cubic Ba2CrTaO6 (Fm-3m, no. 225), temperature: 600 K | r2SCAN+U | frequency at which the normalised accumulated lattice thermal conductivity for 100 nm crystallites reaches 50%: 91 cm^-1 | frequency at which the normalised accumulated lattice thermal conductivity for 100 nm crystallites reaches 90%: 345 cm^-1
rhombohedral Ti2Ru3As2 (R3m, no. 160), temperature: 300 K | r²SCAN | frequency at which the normalised accumulated lattice thermal conductivity for 100 nm crystallites reaches 50%: 112 cm^-1 | frequency at which the normalised accumulated lattice thermal conductivity for 100 nm crystallites reaches 90%: 195 cm^-1